DFT results

[rev-vdW-DF2] GeIn2Te4 (space group R3m), nanosheet, 1L: formation energy = -0.16 eV atom⁻¹